First-principles data

Calculations on monoclinic Na2CaO2 (sodium calcium oxide) (C2/c) with DFT-r2SCAN yield a net magnetic moment μ of 0.0 μB/atom.
With r²SCAN+rVV10, we obtain for chalcopyrite-type CuPN2 a net magnetic moment μ of 0.0 μB/atom.
Calculations on cubic KMgAlF6 (potassium magnesium aluminum fluoride) (F-43m) with DFT-r2SCAN yield a net magnetic moment μ of 0.0 μB/atom.
With DFT-r2SCAN, we obtain for rhombohedral intermetallic Y3FeNi8 (R-3m) a net magnetic moment μ of 0.4 μB/atom.